Simulation summary

[LDA on r²SCAN+rVV10 geometries] short-circuited Ru(0001)/Pca2_1-HfO2(111)/Ru(0001) heterostructure, 6 cation planes thick, hcp Ru strained to fit the film, abrupt single-domain model, polarization counted from cubic fluorite, with 1/2 O removed for each outermost cation at its top interface (remark: not checked against measurements; such voltages were far off in lab checks, mostly with the wrong sign): (φn^top − φn^bottom)/e at zero displacement field = -0.24 V
[r²SCAN+rVV10] a shorted capacitor of wurtzite Al0.67Sc0.33N (0001) between Ti-ended TiN(111) electrodes, 8 cation planes thick, ordered alloy with zigzag chains of the rarer cation, rock-salt TiN strained to fit the film, abrupt single-domain model, with 1 N removed and 1 O added for each outermost cation at its top interface (remark: not checked against measurements; the electrode is strained by up to 5.6%; a band edge is near the Fermi level in r2SCAN+rVV10, so carriers may spill into the film; such voltages were far off in lab checks, mostly with the wrong sign): (φn^top − φn^bottom)/e at zero displacement field = -0.55 V
[r²SCAN+rVV10] a shorted capacitor of polar (Pca21) Hf0.5Zr0.5O2 (001) on Ti-ended TiN(111) and under Pd(111), 8 cation planes thick, ordered alloy, rock-salt TiN and fcc Pd strained to fit the film, abrupt single-domain model, polarization counted from cubic fluorite (remark: not checked against measurements; the top electrode is strained by up to 5.4%; such voltages were far off in lab checks, mostly with the wrong sign): (φn^top − φn^bottom)/e at zero displacement field = 1.83 V
[RPBE on r²SCAN+rVV10 geometries] MFM capacitor at 0 V (ferroelectric: Pca21 Hf0.5Zr0.5O2 (111), both electrodes: Ir (111)), 6 cation planes thick, ordered alloy, fcc Ir strained to fit the film, abrupt single-domain model, polarization counted from cubic fluorite, with 1/2 O added and 1/2 H added for each outermost cation at its top interface (remark: not checked against measurements; such voltages were far off in lab checks, mostly with the wrong sign): (φn^top − φn^bottom)/e at zero displacement field = 0.38 V